Calculated properties

When Ge substituting for As (5-fold site) in Sr2Pd4PAs3 (space group P-4m2) (1 in 12) is calculated with r2SCAN+SOC, the density of electronic states g(E) within roughly 0.4 eV on either side of the Fermi level is 0.469 states/eV per atom.
When neutral interstitial Hf in HfZr₂Pd (space group P4/mmm, No. 123) (simulation box of 32 atoms) is calculated with r2SCAN-L, the density of electronic states g(E) within roughly 0.4 eV on either side of the Fermi level is 0.986 states/eV per atom.
When Ti replacing W in Ta₂WN₃ (space group P3, No. 143) (1 in every 6 substituted) is calculated with r2SCAN+SOC, the density of electronic states g(E) within roughly 0.4 eV on either side of the Fermi level is 0.303 states/eV per atom.
When Ni replacing Pt in SrPt₂Cd₄ (space group P4₂/mnm, No. 136) (1 in every 8 substituted) is calculated with DFT-HSE06, the density of electronic states g(E) within roughly 0.4 eV on either side of the Fermi level is 0.319 states/eV per atom.
We ran HISS on Hf replacing Ca in CaRuZn (space group C2/m, No. 12) (1 in every 12 substituted) (remark: doubtful: the cells may differ in a second way, such as a distortion that only some of them made, so their differences needn't come from the stated change) and found that its density of electronic states g(E) within roughly 0.4 eV on either side of the Fermi level is 0.363 states/eV per atom.
We ran DFT-r2SCAN on Mn substituting for Fe (site 2 of 4) in Fe5Co3B8 (space group Cm) (1 in 10) (remark: doubtful: the cells may be in different spin or electronic states, so their differences needn't come from the stated change) and found that its density of electronic states g(E) within roughly 0.4 eV on either side of the Fermi level is 0.538 states/eV per atom, its spin polarisation in the vicinity of the Fermi level is -33.58 %, its net magnetic moment of the simulation cell (spin only) is 16.06 μB and its maximum spin magnetic moment on a single atom is 2.155 μB.
When a neutral Mn antisite on the Fe site in MnFeNi₂ (space group P4/mmm, No. 123) (simulation box of 32 atoms) is calculated with r2SCAN+rVV10, the density of electronic states g(E) within roughly 0.4 eV on either side of the Fermi level is 0.635 states/eV per atom, the spin polarisation in the vicinity of the Fermi level is 6.36 %, the net magnetic moment of the simulation cell (spin only) is 0.155 μB and the maximum spin magnetic moment on a single atom is 3.660 μB.
When Hf₆GaBi₂ (space group P6̄2m, No. 189) is calculated with DFT-HSE06, the density of electronic states g(E) within roughly 0.4 eV on either side of the Fermi level is 0.275 states/eV per atom.
When HfMoS₂Te₂ (space group P6̄m2, No. 187) is calculated with HLE17, the density of electronic states g(E) within roughly 0.4 eV on either side of the Fermi level is 0.604 states/eV per atom.
When NiAgRuCu₂Al₅ (space group Cm, No. 8) is calculated with revTPSS, the density of electronic states g(E) within roughly 0.4 eV on either side of the Fermi level is 0.354 states/eV per atom.
We ran DFT-r2SCAN on a neutral W monovacancy in Ta₅W₂ (space group R3̄m, No. 166) (simulation box of 28 atoms) and found that its density of electronic states g(E) within roughly 0.4 eV on either side of the Fermi level is 0.919 states/eV per atom.
We ran HISS on HfZnGa6 (space group P4/mmm) and found that its density of electronic states g(E) within roughly 0.4 eV on either side of the Fermi level is 0.322 states/eV per atom.
We ran v2-sregTM on UIr3B2 (space group P6/mmm) and found that its density of electronic states g(E) within roughly 0.4 eV on either side of the Fermi level is 0.746 states/eV per atom, its spin polarisation in the vicinity of the Fermi level is 50.53 % and its maximum spin magnetic moment on a single atom is 2.104 μB.
We ran DFT-r2SCAN on La₂Zn₃Al₆ (space group P31m, No. 157) and found that its density of electronic states g(E) within roughly 0.4 eV on either side of the Fermi level is 0.271 states/eV per atom.
We ran rev-vdW-DF2 on a neutral Te monovacancy (site 3 of 3) in NbW₃Se₅Te₃ (space group Cm, No. 8) (simulation box of 24 atoms) and found that its density of electronic states g(E) within roughly 0.4 eV on either side of the Fermi level is 0.394 states/eV per atom.
When neutral interstitial vanadium in Ti₅VAlC₃ (space group R3m, No. 160) (simulation box of 40 atoms) is calculated with DFT-PBEsol (remark: doubtful: the cells may differ in a second way, such as a distortion that only some of them made, so their differences needn't come from the stated change), the density of electronic states g(E) within roughly 0.4 eV on either side of the Fermi level is 0.617 states/eV per atom, the spin polarisation in the vicinity of the Fermi level is -1.02 % and the net magnetic moment of the simulation cell (spin only) is 1.564 μB.
When Sc₅Sn₂Sb (space group I4/mcm, No. 140) is calculated with AM05 (remark: doubtful: the average over energy may be far from the value at the Fermi level itself, and can even change the other way), the density of electronic states g(E) within roughly 0.4 eV on either side of the Fermi level is 1.172 states/eV per atom.
We ran r2SCAN+SOC on a neutral Hf vacancy in HfTa2Nb2C5 (space group R-3m) (40-atom cell) and found that its density of electronic states g(E) within roughly 0.4 eV on either side of the Fermi level is 0.300 states/eV per atom.
We ran r2SCAN+SOC on Cu substituting for Cr in Cr3Si (space group Pm-3n) (1 in 24) and found that its density of electronic states g(E) within roughly 0.4 eV on either side of the Fermi level is 0.696 states/eV per atom.
We ran PBEsol+U+SOC on SrEuAg2Cu2Ge4 (space group C222) and found that its density of electronic states g(E) within roughly 0.4 eV on either side of the Fermi level is 0.367 states/eV per atom, its maximum spin magnetic moment on a single atom is 6.669 μB and its largest magnitude of the atomic orbital moment μL is 0.065 μB.
When Y₅NiPb₃ (space group P6₃/mcm, No. 193) is calculated with r2SCAN+rVV10, the density of electronic states g(E) within roughly 0.4 eV on either side of the Fermi level is 0.650 states/eV per atom.
When V₂FeS₄ (space group C2/m, No. 12) is calculated with DFT-r2SCAN, the density of electronic states g(E) within roughly 0.4 eV on either side of the Fermi level is 0.586 states/eV per atom, the spin polarisation in the vicinity of the Fermi level is -40.21 %, the maximum spin magnetic moment on a single atom is 3.281 μB and the mixing energy relative to V₃S₄ and Fe₃S₄ in the C2/m structure is -3.180 meV atom⁻¹.
When Ge replacing Al in Ca₂Zn₃Ga₄Al (space group P4̄m2, No. 115) (1 in every 4 substituted) is calculated with DFT-PBEsol, the density of electronic states g(E) within roughly 0.4 eV on either side of the Fermi level is 0.295 states/eV per atom.
We ran SOGGA on Sn substituting for Al (site 1 of 2) in MnGaAl (space group Amm2) (1 in 12) and found that its density of electronic states g(E) within roughly 0.4 eV on either side of the Fermi level is 0.543 states/eV per atom, its spin polarisation in the vicinity of the Fermi level is -1.42 %, its net magnetic moment of the simulation cell (spin only) is 14.74 μB and its maximum spin magnetic moment on a single atom is 1.433 μB.
We ran DFT-r2SCAN on CsK₂OsO₄ (space group I4̄m2, No. 119) and found that its density of electronic states g(E) within roughly 0.4 eV on either side of the Fermi level is 0.353 states/eV per atom and its spin polarisation in the vicinity of the Fermi level is 98.56 %.
When Co replacing Cu in IrCuAl₆ (space group P4/mmm, No. 123) (1 in every 4 substituted) is calculated with DFT-PBEsol, the density of electronic states g(E) within roughly 0.4 eV on either side of the Fermi level is 0.403 states/eV per atom.
When a neutral Cu monovacancy (8-fold site) in Sr₅Cu₃ (space group Fmmm, No. 69) (simulation box of 32 atoms) is calculated with SOGGA11, the density of electronic states g(E) within roughly 0.4 eV on either side of the Fermi level is 0.805 states/eV per atom.
When Pb replacing In in In₂Bi₂Te₅ (space group P3̄m1, No. 164) (1 in every 8 substituted) is calculated with r2SCAN+D3(BJ) (remark: doubtful), the density of electronic states g(E) within roughly 0.4 eV on either side of the Fermi level is 0.330 states/eV per atom.
When Ta replacing Nb in NbVMo₆ (space group P4/mmm, No. 123) (1 in every 4 substituted) is calculated with DFT (LDA), the density of electronic states g(E) within roughly 0.4 eV on either side of the Fermi level is 0.557 states/eV per atom.
When Ta substituting for Ni in NiSi2 (space group Fm-3m) (1 in 8) is calculated with DFT-HSE06, the density of electronic states g(E) within roughly 0.4 eV on either side of the Fermi level is 0.269 states/eV per atom.
We ran DFT-HSE06 on Bi replacing Mo in Mo₃Ir (space group Pm3̄n, No. 223) (1 in every 24 substituted) and found that its density of electronic states g(E) within roughly 0.4 eV on either side of the Fermi level is 0.789 states/eV per atom.
When a neutral Cu monovacancy in TaNb₄Cu₄Si₄ (space group I4/m, No. 87) (simulation box of 26 atoms) is calculated with DFT-r2SCAN, the density of electronic states g(E) within roughly 0.4 eV on either side of the Fermi level is 0.340 states/eV per atom.